First-principles data

## polar Pca2_1 Hf₀.₅Zr₀.₅O₂(001) slab between the N faces of two NbN(111) electrodes shorted together, 8 cation planes thick, ordered alloy, rock-salt NbN strained to fit the film, abrupt single-domain model, polarization counted from cubic fluorite
RPBE on r²SCAN+rVV10 geometries results
remark: the same calculation in r2SCAN+rVV10 missed its lab check; an electrode reconstructed; includes any change in the interface's bonding
electron barrier change ΔΦ_n upon polarization switching (away from the electrode minus toward it): -1.30 eV

## a shorted capacitor of tetragonal (P4mm) KNbO3 (001) between RuO2-ended SrRuO3(001) electrodes, 17 cation planes thick, ending in KO, cubic perovskite SrRuO3 strained to fit the film, abrupt single-domain model
PBEsol on r²SCAN+rVV10 geometries results
remark: the same calculation in r2SCAN+rVV10 missed its lab check; sensitive to spin; a band edge may be pinned at the Fermi level; includes any change in the interface's bonding
electron barrier change ΔΦ_n upon polarization switching (away from the electrode minus toward it): 0.83 eV

## polar tetragonal (P4mm) KNbO₃(001) slab between the (001) faces of two short-circuited aluminum electrodes, 17 cation planes thick, ending in KO, fcc Al strained to fit the film, abrupt single-domain model
TASK on r²SCAN+rVV10 geometries results
remark: the same calculation in r2SCAN+rVV10 missed its lab check; an electrode reconstructed; sensitive to the k-mesh; carriers spilled into the film in r2SCAN+rVV10, so barriers and fields reflect a pinned band edge, not the interface; includes any change in the interface's bonding
electron barrier change ΔΦ_n upon polarization switching (away from the electrode minus toward it): 0.27 eV

## t-PbTiO₃(001) (space group P4mm) between Ir-terminated IrAl(001) electrodes in short circuit, 16 cation planes thick, ending in TiO2 below and PbO above, CsCl-type IrAl strained to fit the film, abrupt single-domain model, at the bottom electrode
PBEsol with a finer k-mesh on r²SCAN+rVV10 geometries results
remark: the same calculation in r2SCAN+rVV10 missed its lab check; the electrode is strained by up to 8.3%; carriers spilled into the film in r2SCAN+rVV10, so barriers and fields reflect a pinned band edge, not the interface; includes any change in the interface's bonding
electron barrier change ΔΦ_n upon polarization switching (away from the electrode minus toward it): 0.84 eV

## t-BaTiO₃(001) (space group P4mm) between Rh-terminated RhAl(001) electrodes in short circuit, 17 cation planes thick, ending in TiO2, CsCl-type RhAl strained to fit the film, abrupt single-domain model
PBEsol with a finer k-mesh on r²SCAN+rVV10 geometries results
remark: the same calculation in r2SCAN+rVV10 missed its lab check; the electrode is strained by up to 5.7%; carriers spilled into the film in r2SCAN+rVV10, so barriers and fields reflect a pinned band edge, not the interface; includes any change in the interface's bonding
electron barrier change ΔΦ_n upon polarization switching (away from the electrode minus toward it): 0.41 eV

## P4mm PbTiO₃(001) ferroelectric capacitor with SrO-terminated SrRuO₃(001) top and bottom electrodes in short circuit, 17 cation planes thick, ending in TiO2, cubic perovskite SrRuO3 strained to fit the film, abrupt single-domain model, with Zr in place of all the outermost cations at its top interface, at the bottom electrode
TASK on r²SCAN+rVV10 geometries results
remark: the same calculation in r2SCAN+rVV10 missed its lab check; sensitive to spin; a band edge is near the Fermi level in r2SCAN+rVV10, so carriers may spill into the film; carriers spilled into the film in r2SCAN+rVV10, so barriers and fields reflect a pinned band edge, not the interface; includes any change in the interface's bonding
electron barrier change ΔΦ_n upon polarization switching (away from the electrode minus toward it): 2.44 eV

## (0001)-oriented WZ AlN between two shorted LaNiO₃(001) electrodes terminated by NiO₂ planes, 8 cation planes thick, cubic perovskite LaNiO3 strained to fit the film, single domain
r²SCAN+rVV10 results
remark: this method missed its lab check; an electrode reconstructed; an interface reacted; sensitive to spin; includes any change in the interface's bonding
electron barrier change ΔΦ_n upon polarization switching (away from the electrode minus toward it): -0.13 eV
thick-film-scaled ΔΦ_B for electrons (P away from electrode − P toward electrode): -0.13 eV
effective screening length of the electrodes: -0.004 Å

## polar Pca2_1 Hf₀.₅Zr₀.₅O₂(001) slab between the B faces of two ZrB₂(0001) electrodes shorted together, 8 cation planes thick, ordered alloy, AlB2-type ZrB2 strained to fit the film, abrupt single-domain model, polarization counted from cubic fluorite
PBEsol with a finer k-mesh on r²SCAN+rVV10 geometries results
remark: the same calculation in r2SCAN+rVV10 missed its lab check; includes any change in the interface's bonding
electron barrier change ΔΦ_n upon polarization switching (away from the electrode minus toward it): -0.36 eV

## a shorted capacitor of polar (Pca21) Hf0.5Zr0.5O2 (001) between W(110) electrodes, 8 cation planes thick, ordered alloy, bcc W strained to fit the film, abrupt single-domain model, polarization counted from cubic fluorite, with 1 O added for each outermost cation at its top interface, at the top electrode
r²SCAN+rVV10 results
remark: this method missed its lab check; includes any change in the interface's bonding
electron barrier change ΔΦ_n upon polarization switching (away from the electrode minus toward it): 0.71 eV
thick-film-scaled ΔΦ_B for electrons (P away from electrode − P toward electrode): 0.73 eV
effective screening length of the electrodes: 0.059 Å

## wurtzite Al₀.₆₇Sc₀.₃₃N(0001) film sandwiched between two Al(111) electrodes under short-circuit boundary conditions, 8 cation planes thick, ordered alloy with zigzag chains of the rarer cation, fcc Al strained to fit the film, abrupt single-domain model, with 1 N added for each outermost cation at its top interface, at the top electrode
r²SCAN+rVV10 results
remark: this method missed its lab check; an electrode reconstructed; a band edge is near the Fermi level in r2SCAN+rVV10, so carriers may spill into the film; includes any change in the interface's bonding
electron barrier change ΔΦ_n upon polarization switching (away from the electrode minus toward it): 1.48 eV
thick-film-scaled ΔΦ_B for electrons (P away from electrode − P toward electrode): 1.56 eV
effective screening length of the electrodes: 0.065 Å

## a shorted capacitor of polar (Pca21) Hf0.5Zr0.5O2 (001) between Mo(110) electrodes, 8 cation planes thick, ordered alloy, bcc Mo strained to fit the film, abrupt single-domain model, polarization counted from cubic fluorite, with 1/2 O added for each outermost cation at its top interface, at the top electrode
r²SCAN+rVV10 results
remark: this method missed its lab check; includes any change in the interface's bonding
electron barrier change ΔΦ_n upon polarization switching (away from the electrode minus toward it): -0.09 eV
thick-film-scaled ΔΦ_B for electrons (P away from electrode − P toward electrode): -0.09 eV
effective screening length of the electrodes: -0.007 Å

## polar Pca2_1 HfO₂(001) slab between the Ti faces of two TiN(111) electrodes shorted together, 8 cation planes thick, rock-salt TiN strained to fit the film, abrupt single-domain model, polarization counted from cubic fluorite
spin-polarized r²SCAN+rVV10 on geometries relaxed without spin results
remark: the same calculation in r2SCAN+rVV10 missed its lab check; includes any change in the interface's bonding
electron barrier change ΔΦ_n upon polarization switching (away from the electrode minus toward it): -0.02 eV

## a shorted capacitor of wurtzite AlN (0001) between VO2-ended SrVO3(001) electrodes, 8 cation planes thick, cubic perovskite SrVO3 strained to fit the film, abrupt single-domain model
r²SCAN+rVV10 results
remark: this method missed its lab check; an electrode reconstructed; sensitive to spin; includes any change in the interface's bonding
electron barrier change ΔΦ_n upon polarization switching (away from the electrode minus toward it): 1.62 eV
thick-film-scaled ΔΦ_B for electrons (P away from electrode − P toward electrode): 1.73 eV
effective screening length of the electrodes: 0.057 Å

## a shorted capacitor of polar (Pca21) Hf0.5Zr0.5O2 (001) between Al(110) electrodes, 8 cation planes thick, ordered alloy, fcc Al strained to fit the film, abrupt single-domain model, polarization counted from cubic fluorite
RPBE on r²SCAN+rVV10 geometries results
remark: the same calculation in r2SCAN+rVV10 missed its lab check; the electrode is strained by up to 6.9%; an electrode reconstructed; includes any change in the interface's bonding
electron barrier change ΔΦ_n upon polarization switching (away from the electrode minus toward it): -0.31 eV

## a shorted capacitor of tetragonal (P4mm) PbTiO3 (001) between V(001) electrodes, 16 cation planes thick, ending in TiO2 below and PbO above, bcc V strained to fit the film, abrupt single-domain model, at the bottom electrode
LDA on r²SCAN+rVV10 geometries results
remark: the same calculation in r2SCAN+rVV10 missed its lab check; the electrode is strained by up to 7.9%; carriers spilled into the film in r2SCAN+rVV10, so barriers and fields reflect a pinned band edge, not the interface; sensitive to the k-mesh; includes any change in the interface's bonding
electron barrier change ΔΦ_n upon polarization switching (away from the electrode minus toward it): 0.26 eV

## polar tetragonal (P4mm) BaTiO₃(001) slab between the (001) faces of two short-circuited palladium electrodes, 17 cation planes thick, ending in BaO, fcc Pd strained to fit the film, abrupt single-domain model
LDA on r²SCAN+rVV10 geometries results
remark: the same calculation in r2SCAN+rVV10 missed its lab check; includes any change in the interface's bonding
electron barrier change ΔΦ_n upon polarization switching (away from the electrode minus toward it): 0.28 eV

## wurtzite-type Al₀.₆₇Sc₀.₃₃N(0001) capacitor with Ti-terminated TiN(111) electrodes at zero bias, 8 cation planes thick, ordered alloy with zigzag chains of the rarer cation, rock-salt TiN strained to fit the film, abrupt single-domain model, with 1/3 N removed for each outermost cation at its top interface, at the bottom electrode
r²SCAN+rVV10 results
remark: this method missed its lab check; the electrode is strained by up to 5.6%; includes any change in the interface's bonding
electron barrier change ΔΦ_n upon polarization switching (away from the electrode minus toward it): -1.20 eV
thick-film-scaled ΔΦ_B for electrons (P away from electrode − P toward electrode): -1.14 eV
effective screening length of the electrodes: -0.047 Å

## P4mm PbZr₀.₅Ti₀.₅O₃(001) ferroelectric capacitor with NbO₂-terminated SrNbO₃(001) top and bottom electrodes in short circuit, 17 cation planes thick, ending in PbO, ordered alloy, cubic perovskite SrNbO3 strained to fit the film, abrupt single-domain model
r²SCAN+rVV10 results
remark: this method missed its lab check; sensitive to spin; carriers spilled into the film in r2SCAN+rVV10, so barriers and fields reflect a pinned band edge, not the interface; includes any change in the interface's bonding
electron barrier change ΔΦ_n upon polarization switching (away from the electrode minus toward it): 0.47 eV
thick-film-scaled ΔΦ_B for electrons (P away from electrode − P toward electrode): 0.50 eV
effective screening length of the electrodes: 0.026 Å

## a shorted capacitor of polar (Pca21) ZrO2 (001) between CoAl(110) electrodes, 8 cation planes thick, CsCl-type CoAl strained to fit the film, abrupt single-domain model, polarization counted from cubic fluorite
RPBE on r²SCAN+rVV10 geometries results
remark: the same calculation in r2SCAN+rVV10 missed its lab check; the electrode is strained by up to 6.5%; sensitive to spin; includes any change in the interface's bonding
electron barrier change ΔΦ_n upon polarization switching (away from the electrode minus toward it): -0.72 eV

## polar Pca2_1 Hf₀.₅Zr₀.₅O₂(001) slab between the W faces of two WN(0001) electrodes shorted together, 8 cation planes thick, ordered alloy, NiAs-type WN strained to fit the film, abrupt single-domain model, polarization counted from cubic fluorite
PBEsol on r²SCAN+rVV10 geometries results
remark: the same calculation in r2SCAN+rVV10 missed its lab check; the electrode is strained by up to 7.2%; includes any change in the interface's bonding
electron barrier change ΔΦ_n upon polarization switching (away from the electrode minus toward it): 0.06 eV

## wurtzite Zn₀.₆₇Mg₀.₃₃O(0001) film sandwiched between two Al(111) electrodes under short-circuit boundary conditions, 8 cation planes thick, ordered alloy with zigzag chains of the rarer cation, fcc Al strained to fit the film, single domain
PBEsol with a finer k-mesh on r²SCAN+rVV10 geometries results
remark: the same calculation in r2SCAN+rVV10 missed its lab check; an electrode reconstructed; an interface reacted; carriers spilled into the film in r2SCAN+rVV10, so barriers and fields reflect a pinned band edge, not the interface; includes any change in the interface's bonding
electron barrier change ΔΦ_n upon polarization switching (away from the electrode minus toward it): 0.01 eV

## P4mm BaTiO₃(001) ferroelectric capacitor with SrO-terminated SrRuO₃(001) top and bottom electrodes in short circuit, 25 cation planes thick, ending in TiO2, cubic perovskite SrRuO3 strained to fit the film, abrupt single-domain model
RPBE on r²SCAN+rVV10 geometries results
remark: the same calculation in r2SCAN+rVV10 missed its lab check; a band edge is near the Fermi level in r2SCAN+rVV10, so carriers may spill into the film; includes any change in the interface's bonding
electron barrier change ΔΦ_n upon polarization switching (away from the electrode minus toward it): 0.84 eV

## wurtzite Al₀.₆₇Sc₀.₃₃N(0001) film sandwiched between two Ir(111) electrodes under short-circuit boundary conditions, 8 cation planes thick, ordered alloy with zigzag chains of the rarer cation, fcc Ir strained to fit the film, abrupt single-domain model
PBEsol with a finer k-mesh on r²SCAN+rVV10 geometries results
remark: the same calculation in r2SCAN+rVV10 missed its lab check; includes any change in the interface's bonding
electron barrier change ΔΦ_n upon polarization switching (away from the electrode minus toward it): -0.43 eV

## wurtzite AlN(0001) film sandwiched between two Ta(111) electrodes under short-circuit boundary conditions, 8 cation planes thick, bcc Ta strained to fit the film, abrupt single-domain model
RPBE on r²SCAN+rVV10 geometries results
remark: the same calculation in r2SCAN+rVV10 missed its lab check; an electrode reconstructed; includes any change in the interface's bonding
electron barrier change ΔΦ_n upon polarization switching (away from the electrode minus toward it): -0.09 eV

## a shorted capacitor of polar (Pca21) ZrO2 (001) between Hf-ended HfN(111) electrodes, 8 cation planes thick, rock-salt HfN strained to fit the film, abrupt single-domain model, polarization counted from cubic fluorite
TASK on r²SCAN+rVV10 geometries results
remark: the same calculation in r2SCAN+rVV10 missed its lab check; a band edge is near the Fermi level in r2SCAN+rVV10, so carriers may spill into the film; includes any change in the interface's bonding
electron barrier change ΔΦ_n upon polarization switching (away from the electrode minus toward it): 1.00 eV

## MFM capacitor at 0 V (ferroelectric: Pca21 Hf₀.₅Zr₀.₅O₂ (001), both electrodes: Si-terminated CoSi₂ (001)), 8 cation planes thick, ordered alloy, fluorite-type CoSi2 strained to fit the film, abrupt single-domain model, polarization counted from cubic fluorite, with 1 O removed for each outermost cation at its top interface, at the bottom electrode
r²SCAN+rVV10 results
remark: this method missed its lab check; the electrode is strained by up to 5.1%; includes any change in the interface's bonding
electron barrier change ΔΦ_n upon polarization switching (away from the electrode minus toward it): -0.22 eV
thick-film-scaled ΔΦ_B for electrons (P away from electrode − P toward electrode): -0.24 eV
effective screening length of the electrodes: -0.020 Å

## polar tetragonal (P4mm) PbTiO₃(001) slab between the (001) faces of two short-circuited aluminum electrodes, 17 cation planes thick, ending in PbO, fcc Al strained to fit the film, abrupt single-domain model
TASK on r²SCAN+rVV10 geometries results
remark: the same calculation in r2SCAN+rVV10 missed its lab check; sensitive to the k-mesh; a band edge is near the Fermi level in r2SCAN+rVV10, so carriers may spill into the film; includes any change in the interface's bonding
electron barrier change ΔΦ_n upon polarization switching (away from the electrode minus toward it): 0.49 eV

## a shorted capacitor of polar (Pca21) Hf0.5Zr0.5O2 (111) between Ru(0001) electrodes, 6 cation planes thick, ordered alloy, hcp Ru strained to fit the film, abrupt single-domain model, polarization counted from cubic fluorite, with Al in place of all the outermost cations and 1/2 O removed for each outermost cation at its top interface, at the top electrode
LDA on r²SCAN+rVV10 geometries results
remark: the same calculation in r2SCAN+rVV10 missed its lab check; includes any change in the interface's bonding
electron barrier change ΔΦ_n upon polarization switching (away from the electrode minus toward it): 0.12 eV

## P4mm KNbO₃(001) ferroelectric capacitor with MoO₂-terminated SrMoO₃(001) top and bottom electrodes in short circuit, 17 cation planes thick, ending in KO, cubic perovskite SrMoO3 strained to fit the film, abrupt single-domain model
RPBE on r²SCAN+rVV10 geometries results
remark: the same calculation in r2SCAN+rVV10 missed its lab check; sensitive to the k-mesh; carriers spilled into the film in r2SCAN+rVV10, so barriers and fields reflect a pinned band edge, not the interface; includes any change in the interface's bonding
electron barrier change ΔΦ_n upon polarization switching (away from the electrode minus toward it): 0.43 eV

## wurtzite AlN(0001) film sandwiched between two Pt(111) electrodes under short-circuit boundary conditions, 12 cation planes thick, fcc Pt strained to fit the film, abrupt single-domain model
RPBE on r²SCAN+rVV10 geometries results
remark: the same calculation in r2SCAN+rVV10 missed its lab check; an electrode reconstructed; includes any change in the interface's bonding
electron barrier change ΔΦ_n upon polarization switching (away from the electrode minus toward it): 0.06 eV

## shorted TaN/HfO₂/TaN ferroelectric capacitor (Pca21 film, all layers (001)-oriented), 8 cation planes thick, rock-salt TaN strained to fit the film, abrupt single-domain model, polarization counted from cubic fluorite
RPBE on r²SCAN+rVV10 geometries results
remark: the same calculation in r2SCAN+rVV10 missed its lab check; the electrode is strained by up to 6.4%; an electrode reconstructed; includes any change in the interface's bonding
electron barrier change ΔΦ_n upon polarization switching (away from the electrode minus toward it): 0.70 eV

## t-BaTiO₃(001) (space group P4mm) between Ru-terminated RuAl(001) electrodes in short circuit, 16 cation planes thick, ending in TiO2 below and BaO above, CsCl-type RuAl strained to fit the film, abrupt single-domain model, at the top electrode
spin-polarized r²SCAN+rVV10 on geometries relaxed without spin results
remark: the same calculation in r2SCAN+rVV10 missed its lab check; the electrode is strained by up to 5.9%; carriers spilled into the film in r2SCAN+rVV10, so barriers and fields reflect a pinned band edge, not the interface; includes any change in the interface's bonding
electron barrier change ΔΦ_n upon polarization switching (away from the electrode minus toward it): 0.03 eV